DFT results

- CdInPS [R3m], at 300 K: r²SCAN+rVV10 median free path (heat carriers) 160 nm, median speed (heat carriers) 2.1 km/s, median lifetime (heat carriers) 76 ps
- Pt₃CrO₈ [No. 186]: r2SCAN (remark: without LO-TO splitting) highest zone-center phonon 630 cm-1
- KF [Fm-3m]: r2SCAN rms displacement along one axis at 298 K (K) 0.125 Å, rms displacement along one axis at 298 K (F) 0.132 Å
- ordered Ge₀.₂₅Si₀.₇₅O₂ [No. 154]: r2SCAN Frohlich coupling (hole) 9.0, Frohlich coupling (electron) 1.8
- Lu2S3 [R-3c], at 600 K: r2SCAN frequency below which heat is carried in 100 nm grains (50%) 50 cm-1, frequency below which heat is carried in 100 nm grains (90%) 120 cm-1
- La₂IrAu₃Ge₄ [No. 99]: PBEsol+SOC plasma energy (a) 4.6 eV, plasma energy (c) 3.1 eV
- GeAs4Se7 [P-3m1], electrons: r²SCAN+SOC (remark: The undoped crystal's own electrons and holes change the coefficient by 10 μV/K or more up to 10¹⁸ per cm³ at 600 K and up to 10¹⁹ at 900 K, and the second set's often at heavier doping and lower temperature too. Those values hang on the gap, and on giving electrons and holes the same relaxation time. r2SCAN usually makes a gap too narrow. HSE06 gives these bands a gap of 0.66 eV) Seebeck coefficient at 300 K (doping 1e+18 per cm³) -338 μV/K, Seebeck coefficient at 300 K (doping 1e+19 per cm³) -151 μV/K, Seebeck coefficient at 300 K (doping 1e+20 per cm³) -64 μV/K, Seebeck coefficient at 300 K (doping 1e+21 per cm³) -62 μV/K
- AuGaS₂ [No. 9]: r2SCAN (remark: signs depend on the cell's orientation) Pockels coefficient (r31) -0.45 pm/V, Pockels coefficient (r62) -0.42 pm/V, Pockels coefficient (r33) -0.14 pm/V, Pockels coefficient (r11) -0.13 pm/V